DFT results

Ta3Ru (space group Pm-3n), neutral Ta vacancy, 32-atom cell, Ta-rich
functional: HSE06
remark: doubtful: it includes the strain energy of another functional's geometry
formation energy: 4.1 eV

triclinic As2 Ga3 In4 Sb5 (space group P1), neutral Ga on the As site (Ga_{As}) (next to 1 Ga and 5 In), 28-atom supercell, elemental reference states
functional: LDA
remark: doubtful: it includes the strain energy of another functional's geometry
formation energy: 0.4 eV

cubic Ag1 Pd2 Zn1 (space group Fm-3m), neutral Zn vacancy (V_{Zn}), 32-atom supercell, elemental reference states
functional: PBEsol
formation energy: 2.7 eV

tetragonal Al1 Pd6 Ta1 (space group P4/mmm), neutral Ta vacancy (V_{Ta}), 32-atom supercell, elemental reference states
functional: HSE06
remark: doubtful: it includes the strain energy of another functional's geometry
formation energy: 3.1 eV

trigonal Hf3 S2 Se1 Te3 (space group P31m), neutral Se on the Te site (Se_{Te}), 27-atom supercell, elemental reference states
functional: rev-vdW-DF2
remark: doubtful: it includes the strain energy of another functional's geometry
formation energy: -0.8 eV

monoclinic Ge3 Si1 Sn3 (space group Cm), neutral Sn vacancy (V_{Sn}) (site 4 of 6), 42-atom supercell, elemental reference states
functional: HSE06
remark: doubtful: it includes the strain energy of another functional's geometry
formation energy: 1.9 eV

orthorhombic Se1 Te1 W1 (space group Pmmn), neutral Se on the Te site (Se_{Te}), 24-atom supercell, elemental reference states
functional: rev-vdW-DF2
formation energy: -0.8 eV

tetragonal Cu6 Pd1 Rh1 (space group P4/mmm), neutral Rh on the Cu site (Rh_{Cu}) (next to 8 Cu, 2 Pd and 2 Rh), 32-atom supercell, elemental reference states
functional: r2SCAN+SOC
remark: doubtful: it includes the strain energy of another functional's geometry
formation energy: 0.4 eV